1. scandium(III) oxide (#148): DFT-PBEsol lowest optical phonon at the zone centre (negative if imaginary) 191.8 cm⁻¹, mean electronic relative permittivity 4.566, long-wavelength refractive index (mean over directions) 2.137, birefringence (extraordinary less ordinary index) -0.141; vs experiment: Sc2O3 (Ia-3): electronic permittivity = 3.96 (square of refractive index); Sc2O3 (cubic, Ia-3): refractive index = 1.9943 (at 589 nm)